First-principles data

With a collision-limit estimate on ωB97M-V//PBE0-D3(BJ), we obtain for the gas-phase reaction CoF2 → CoF + F (remark: not checked against measurements; spin-contaminated) a log10 k_∞ (s⁻¹), upper bound, 200 °C of -40.6, a log10 k_∞ (s⁻¹), upper bound, 300 °C of -30.6 and a log10 k_∞ (s⁻¹), upper bound, 400 °C of -23.6.
Calculations on the gas-phase reaction Zr(OMe)3(SMe) → Zr(OMe)3 + SMe with a collision-limit estimate on PBE0-D3(BJ) (remark: not checked against measurements) yield a log10 k_∞ (s⁻¹), upper bound, 200 °C of -19.0, a log10 k_∞ (s⁻¹), upper bound, 300 °C of -12.3 and a log10 k_∞ (s⁻¹), upper bound, 400 °C of -7.5.
Calculations on the gas-phase reaction Ru(allyl)2(cod) → Ru(allyl)(cod) + allyl (cod: 1,5-cyclooctadiene) with a collision-limit estimate on ωB97M(2)//PBE0-D3(BJ) (remark: not checked against measurements; far from the other functionals) yield a log10 k_∞ (s⁻¹), upper bound, 200 °C of -10.9, a log10 k_∞ (s⁻¹), upper bound, 300 °C of -5.2 and a log10 k_∞ (s⁻¹), upper bound, 400 °C of -1.3.
With a collision-limit estimate on ωB97M(2)//PBE0-D3(BJ), we obtain for the gas-phase reaction [Mg(OiPr)2]2 → 2 Mg(OiPr)2 (remark: not checked against measurements) a log10 k_∞ (s⁻¹), upper bound, 200 °C of -11.3, a log10 k_∞ (s⁻¹), upper bound, 300 °C of -5.6 and a log10 k_∞ (s⁻¹), upper bound, 400 °C of -1.7.
Calculations on the gas-phase reaction Ta(NMe2) → Ta + NMe2 with a collision-limit estimate on CCSD(T)//PBE0-D3(BJ) (remark: not checked against measurements; spin-orbit coupling is treated only roughly; the program warned about an electronic state) yield a log10 k_∞ (s⁻¹), upper bound, 200 °C of -17.1, a log10 k_∞ (s⁻¹), upper bound, 300 °C of -11.3 and a log10 k_∞ (s⁻¹), upper bound, 400 °C of -7.2.
With a collision-limit estimate on ωB97M-V//PBE0-D3(BJ), we obtain for the gas-phase reaction RuCp(SiH3)(CO)2 → RuCp(SiH3)(CO) + CO (remark: not checked against measurements) a log10 k_∞ (s⁻¹), upper bound, 200 °C of -1.1, a log10 k_∞ (s⁻¹), upper bound, 300 °C of 2.3 and a log10 k_∞ (s⁻¹), upper bound, 400 °C of 4.7.
Calculations on the gas-phase reaction ReCp(CO)2(py) → ReCp(CO)2 + pyridine (py: pyridine) with a collision-limit estimate on CCSD(T)//PBE0-D3(BJ) (remark: not checked against measurements) yield a log10 k_∞ (s⁻¹), upper bound, 200 °C of -2.4, a log10 k_∞ (s⁻¹), upper bound, 300 °C of 1.3 and a log10 k_∞ (s⁻¹), upper bound, 400 °C of 3.9.
With a collision-limit estimate on r2SCAN-D4//PBE0-D3(BJ), we obtain for the gas-phase reaction YCl2(NHMe) → YCl2 + NHMe (remark: not checked against measurements) a log10 k_∞ (s⁻¹), upper bound, 200 °C of -22.5, a log10 k_∞ (s⁻¹), upper bound, 300 °C of -15.3 and a log10 k_∞ (s⁻¹), upper bound, 400 °C of -10.3.
With a collision-limit estimate on ωB97M-V//PBE0-D3(BJ), we obtain for the gas-phase reaction Co(CO)2(NO)(PEt3) → Co(CO)(NO)(PEt3) + CO (remark: not checked against measurements; the functionals disagree widely; spin-contaminated) a log10 k_∞ (s⁻¹), upper bound, 200 °C of 5.0, a log10 k_∞ (s⁻¹), upper bound, 300 °C of 7.4 and a log10 k_∞ (s⁻¹), upper bound, 400 °C of 9.0.
Calculations on the gas-phase reaction HfF3(OH) → HfF2(OH) + F with a collision-limit estimate on CCSD(T)//PBE0-D3(BJ) (remark: not checked against measurements) yield a log10 k_∞ (s⁻¹), upper bound, 200 °C of -57.0, a log10 k_∞ (s⁻¹), upper bound, 300 °C of -44.1 and a log10 k_∞ (s⁻¹), upper bound, 400 °C of -35.0.
With a collision-limit estimate on ωB97M-V//PBE0-D3(BJ), we obtain for the gas-phase reaction VCl → V + Cl (remark: not checked against measurements; a ground state's spin is unsure) a log10 k_∞ (s⁻¹), upper bound, 200 °C of -31.4, a log10 k_∞ (s⁻¹), upper bound, 300 °C of -23.4 and a log10 k_∞ (s⁻¹), upper bound, 400 °C of -17.7.
Calculations on the gas-phase reaction CoCl2(tmeda) → CoCl2 + tmeda (tmeda: tetramethylethylenediamine) with a collision-limit estimate on r2SCAN-D4//PBE0-D3(BJ) (remark: not checked against measurements) yield a log10 k_∞ (s⁻¹), upper bound, 200 °C of -4.4, a log10 k_∞ (s⁻¹), upper bound, 300 °C of -0.4 and a log10 k_∞ (s⁻¹), upper bound, 400 °C of 2.4.
Calculations on the gas-phase reaction NiCl2(py) → NiCl2 + pyridine (py: pyridine) with a collision-limit estimate on CCSD(T)//PBE0-D3(BJ) (remark: not checked against measurements; the program warned about an electronic state) yield a log10 k_∞ (s⁻¹), upper bound, 200 °C of 0.0, a log10 k_∞ (s⁻¹), upper bound, 300 °C of 3.0 and a log10 k_∞ (s⁻¹), upper bound, 400 °C of 5.2.
Calculations on the gas-phase reaction BiH2Br → BiH2 + Br with a collision-limit estimate on CCSD(T)//PBE0-D3(BJ) (remark: not checked against measurements) yield a log10 k_∞ (s⁻¹), upper bound, 200 °C of -11.1, a log10 k_∞ (s⁻¹), upper bound, 300 °C of -6.4 and a log10 k_∞ (s⁻¹), upper bound, 400 °C of -3.2.
Calculations on the gas-phase reaction ZnHEt → ZnEt + H with a collision-limit estimate on r2SCAN-D4//PBE0-D3(BJ) (remark: not checked against measurements) yield a log10 k_∞ (s⁻¹), upper bound, 200 °C of -18.3, a log10 k_∞ (s⁻¹), upper bound, 300 °C of -12.2 and a log10 k_∞ (s⁻¹), upper bound, 400 °C of -7.9.
With a collision-limit estimate on ωB97M-V//PBE0-D3(BJ), we obtain for the gas-phase reaction W(NtBu)2(OtBu)2 → W(NtBu)2(OtBu) + OtBu (remark: not checked against measurements) a log10 k_∞ (s⁻¹), upper bound, 200 °C of -25.6, a log10 k_∞ (s⁻¹), upper bound, 300 °C of -17.3 and a log10 k_∞ (s⁻¹), upper bound, 400 °C of -11.5.